First-principles data

Al2CoRh [Imm2, #44] by DFT-PBEsol (remark: doubtful: it includes the strain energy of another functional's geometry) → energy of formation -0.8 eV per atom
Zn2SeTe [P-4m2] by DFT-PBEsol → energy of formation -0.5 eV per atom
YSc2AlN4 [P4/mmm] by DFT (LDA) → energy of formation -1.9 eV per atom
CuPt-ordered AsIn2Sb by rSCAN (remark: doubtful: it includes the strain energy of another functional's geometry) → energy of formation -0.3 eV per atom
GeMgSb2 [Pna2_1, #33] by DFT-PBE → energy of formation -0.1 eV per atom
MnS2Zn [R3m, #160] by DFT (LDA) (remark: not the ground state; doubtful: it includes the strain energy of another functional's geometry) → energy of formation -0.5 eV per atom
GeI6K2Sn [Pm, #6] by DFT-r2SCAN → energy of formation -1.1 eV per atom
LiScTe2 [R3m, #160] by DFT-PBEsol → energy of formation -0.9 eV per atom
Fe3La4MnSi4 [P-4m2, #115] by DFT-PBE (remark: doubtful) → energy of formation -0.5 eV per atom
rutile-type O2W by WC → energy of formation -2.0 eV per atom [expt.: O2W (P21/c): formation enthalpy = -589.5 kJ/mol (298.15 K)]
Co4PdPt2Ru [P2/m, #10] by MACE-MPA-0 (machine-learned potential) → energy of formation 0.1 eV per atom
Ga2Se3 [R-3c, #167] by SevenNet-l3i5 (machine-learned potential) → energy of formation -0.4 eV per atom [expt.: Ga2Se3 (cubic, F-43m): formation enthalpy = -408.8 kJ/mol (298 K)]
HfN2Zr [P-6m2, #187] by PW91 → energy of formation -1.7 eV per atom
CdS2Sn [P4mm, #99] by DFT-PBE (remark: doubtful: it includes the strain energy of another functional's geometry) → energy of formation -0.3 eV per atom
Ge3N4 [I-43d, #220] by DFT-r2SCAN (remark: doubtful: it includes the strain energy of another functional's geometry) → energy of formation -0.1 eV per atom [expt.: Ge3N4 (phase not stated): formation enthalpy = -65.3 kJ/mol (298 K)]
SrCoPO2 [P4/mmm] by DFT-PBEsol → energy of formation -0.8 eV per atom
AsB4NP2 [Amm2, #38] by PET-OMat-S (machine-learned potential) → energy of formation -0.1 eV per atom
AlGd2O6Ti [Fm-3m, #225] by DFT-PBEsol → energy of formation -3.3 eV per atom
B20 GeRu [P2_13, #198] by DFT-PBE (remark: doubtful: it includes the strain energy of another functional's geometry) → energy of formation -0.3 eV per atom
Hg2SeTe [R-3m, #166] by DFT-PBEsol → energy of formation -0.1 eV per atom
TaW [Imma] by PET-MAD-S 1.6 (machine-learned potential) → energy of formation -0.1 eV per atom
wurtzite InSb by PET-OMAD-S+D3(BJ) (machine-learned potential) → energy of formation 0.0 eV per atom [expt.: InSb (cubic, F-43m): formation enthalpy = -30.5 kJ/mol (298 K)]
MgCo6Si6 [P6/mmm] by DFT-r2SCAN → energy of formation -0.4 eV per atom
C2SiTa [P6_3mc, #186] by DFT-PBEsol (remark: doubtful: it includes the strain energy of another functional's geometry) → energy of formation 0.1 eV per atom